- FeY3Ca in Pm-3m: DFT (r2SCAN) plasma energy 2.97 eV, RMS Fermi velocity 3.69 ×10⁵ m/s, ρ·λ 21.9 ×10⁻¹⁶ Ω m², degree of transport spin polarisation 1 %